HfWSi4 (F222) was studied in DFT-LDA, where its atomic volume equals 14.3 Å^3/atom. LiNPb (No. 131) (at 4.5 GPa) was studied in PET-MAD-S 1.6 (machine-learned potential) (remark: without LO-TO splitting), where its maximum zone-center phonon frequency (no LO-TO splitting) equals 821 cm⁻¹.